Simulation summary

According to MACE-MPA-0 (machine-learned potential), ordered Zr₂Al₀.₇₅In₀.₂₅ [Imm2] has a Voigt–Reuss–Hill shear modulus of 51.76 GPa, a Young's modulus E in the Hill approximation of 133.5 GPa, a highest phonon frequency at q = 0 for the cell used in the calculation of 290.1 cm⁻¹, a ΔH_mix relative to Zr₂In (P63/mmc) and Zr₂Al (P63/mmc) of 6.499 meV per atom, a Poisson's ratio νH in the Hill approximation of 0.289 and an isotropic aggregate VP of 5.341 km s⁻¹.

According to SevenNet-0 (machine-learned potential), neutral antisite Ru on the Ta sublattice (14-fold site) in Ru₂WTa₃ [P4/mmm] (pure-element reservoirs, 24-atom supercell) has a formation energy of 0.23 eV.

According to r2SCAN+SOC, neutral antisite S on the Mo sublattice (site 1 of 4) in ordered MoS₀.₂₅Se₁.₂₅Te₀.₅ [P1] (pure-element reservoirs, 24-atom supercell) (remark: doubtful: it includes the strain energy of another functional's geometry) has a formation energy of 5.03 eV.

At the SevenNet-l3i5+D3(BJ) (machine-learned potential) level, Sn₂Sr₃GeF₁₈ [R32] shows a volume per atom of 16.6 A^3/atom.

According to DFT-PBEsol, a Bi-on-Se substitution in SrSe₂ [C2/c] (site fraction 1/16) has a theoretical widest gap in the density of states around EF of 0.519 eV and a theoretical highest occupied to lowest unoccupied eigenvalue gap of 0.000 eV.

According to Stillinger-Weber (force field), ordered Cd₀.₂₅Hg₀.₂₅Zn₀.₅Te₀.₅Se₀.₅ [Pm] has a Voigt–Reuss–Hill shear modulus of 24.05 GPa, a Young's modulus E in the Hill approximation of 63.24 GPa, a highest phonon frequency at q = 0 for the cell used in the calculation of 301.3 cm⁻¹, a ΔH_mix relative to CdHgZn₂Te₄ (Pm) and CdHgZn₂Se₄ (Pm) of 7.828 meV per atom, a Poisson's ratio νH in the Hill approximation of 0.315 and an isotropic aggregate VP of 3.742 km s⁻¹.

According to DFT-HSE06, the Pt₂HfO₆(101̄1) surface [P3̄1m] (12.5 Å thick film) has an IP of 7.09 eV.

At the DFT-r2SCAN level, a Cl-on-Br substitution (4-fold site) in cesium lead bromide [Cmcm] (site fraction 1/18) shows a unit-cell parameter a of 4.509 Å, a b lattice parameter of 14.96 Å, a c-axis length of 11.48 Å, a mean distance between the dopant and its 2 nearest neighbours of 2.919 Å and a ΔV/V (per-atom volumes) of -0.508 %.

At the DFT-PBEsol level, the Sn₃CuNi₃(0 1 0) surface [Cm] (4.0 Å thick film) shows a density of states within about 0.2 eV of the Fermi energy of 0.944 states/eV per atom.

At the optB88-vdW level, neutral N in an interstitial position in Al₉Ag₂Ca₃ [C2/m] (pure-element reservoirs, 28-atom supercell) (remark: doubtful: it includes the strain energy of another functional's geometry) shows a formation energy of -1.41 eV.

At the DFT-PBEsol level, a Ge-on-Si substitution in Cu₇Si [Fm3̄m] (site fraction 1/4) shows a substitutional energy of 0.38 eV.

According to DFT-PBEsol, the Ga₂Co₄Mn₂C(1 0 1) surface [I4/mmm] (12.6 Å thick film) has an average nearest-neighbor distance of 2.021 Å, a separation of the film's two opposite outermost atomic planes of 10.97 Å and a shortest interatomic distance of 1.861 Å.

At the WC level, neutral antisite Mg on the Zn sublattice in a sheet of BiZnMg (pure-element reservoirs, 24-atom supercell) (remark: doubtful: it includes the strain energy of another functional's geometry) shows a formation energy of -0.23 eV.

At the DFT-HSE06 level, the SnGa₂Au₂(0001) surface [P6₃/mmc] (6.4 Å thick film) (remark: doubtful) shows a density of states within about 0.2 eV of the Fermi energy of 0.459 states/eV per atom.

According to DFT-PBEsol, a Pb-on-Ag substitution in silver indium selenide [R3̄m] (dopant: Pb, 25%) has a theoretical highest occupied to lowest unoccupied eigenvalue gap of 0.000 eV.

At the rMGGAC level, a neutral As-on-Ir antisite in ZrIrAs [P31m] (27-atom cell) shows a density of states within about 0.4 eV of the Fermi energy of 0.452 states/eV per atom.